Simulation summary

r²SCAN+rVV10 with independent particles and r²SCAN+rVV10's gap, where absorption reaches 1 per μm gives orthorhombic HgRbScSe3 [#63] (gap: own, wavelength: 2000, thickness: 500) an absorption onset (α = 1 μm⁻¹) of 1.85 eV.
r²SCAN+rVV10 with independent particles and HSE06's gap, where absorption reaches 1 per μm predicts that rhombohedral Br3Cl3Hg2Pb [#146] (gap: HSE06, wavelength: 589, thickness: 500) (remark: by direct transitions alone, 0.34 eV above the indirect gap) has an absorption onset (α = 1 μm⁻¹) of 2.50 eV.
r²SCAN+rVV10 with independent particles and HSE06's gap, where absorption reaches 1 per μm predicts that monoclinic Cl2NbO [#5] (gap: HSE06, wavelength: 468, thickness: 500) (remark: by direct transitions alone, 0.20 eV above the indirect gap) has an absorption onset (α = 1 μm⁻¹) of 2.05 eV.
r²SCAN with independent particles and HSE06's gap, where absorption reaches 1 per μm predicts that monoclinic Li2Te3Ti [#12] (gap: HSE06, wavelength: 589, thickness: 500) (remark: by direct transitions alone, 0.22 eV above the indirect gap) has an absorption onset (α = 1 μm⁻¹) of 0.83 eV.
r²SCAN with independent particles and HSE06's gap, where absorption reaches 1 per μm gives Cd(HCO2)(OH) [Pmn21] (gap: HSE06, wavelength: 589, thickness: 500) an absorption onset (α = 1 μm⁻¹) of 5.05 eV.
r²SCAN with independent particles and vdW-DF-cx's gap, where absorption reaches 1 per μm gives trigonal ordered Ga0.75Al0.25Se [#156] an absorption onset (α = 1 μm⁻¹) of 1.77 eV.
r²SCAN with independent particles and r²SCAN's gap, where absorption reaches 1 per μm gives tetragonal CaSiSr [#129] (remark: by direct transitions alone, 0.13 eV above the indirect gap) an absorption onset (α = 1 μm⁻¹) of 0.74 eV.
r²SCAN with independent particles and r²SCAN's gap, where absorption reaches 1 per μm gives trigonal AsBaHZn [#156] (remark: by direct transitions alone, 0.19 eV above the indirect gap) an absorption onset (α = 1 μm⁻¹) of 1.61 eV.
an independent-particle absorption spectrum (r²SCAN+D4, shifted to HSE06's gap) gives tetragonal Cl4OW [#75] (remark: by direct transitions alone, 0.17 eV above the indirect gap) an absorption onset (α = 1 μm⁻¹) of 2.96 eV.
r²SCAN+rVV10 with independent particles and r²SCAN+rVV10's gap, where absorption reaches 1 per μm predicts that monoclinic Te3Tl2 [#15] (gap: own, wavelength: 589, thickness: 500) (remark: by direct transitions alone, 0.22 eV above the indirect gap) has an absorption onset (α = 1 μm⁻¹) of 0.92 eV.
r²SCAN+rVV10 with independent particles and HSE06's gap, where absorption reaches 1 per μm gives rhombohedral CdCl2 [#166] (remark: by direct transitions alone, 0.25 eV above the indirect gap) an absorption onset (α = 1 μm⁻¹) of 5.17 eV.
r²SCAN+rVV10 with independent particles and HSE06's gap, where absorption reaches 1 per μm gives trigonal CaN2Zn2 [#164] an absorption onset (α = 1 μm⁻¹) of 1.98 eV.
r²SCAN with independent particles and HSE06's gap, where absorption reaches 1 per μm predicts that SrCaBeN2 [P4/mmm] has an absorption onset (α = 1 μm⁻¹) of 2.68 eV.
an independent-particle absorption spectrum (r²SCAN+rVV10, shifted to HSE06's gap) predicts that rhombohedral F3RbSn [#160] (remark: by direct transitions alone, 0.07 eV above the indirect gap) has an absorption onset (α = 1 μm⁻¹) of 4.55 eV.
r²SCAN with independent particles and HSE06's gap, where absorption reaches 1 per μm predicts that cubic AlNbO6Sr2 [#225] has an absorption onset (α = 1 μm⁻¹) of 4.75 eV.
r²SCAN+rVV10 with independent particles and HSE06's gap, where absorption reaches 1 per μm predicts that tetragonal Ba2N2Zn [#139] (remark: by direct transitions alone, 0.28 eV above the indirect gap) has an absorption onset (α = 1 μm⁻¹) of 1.52 eV.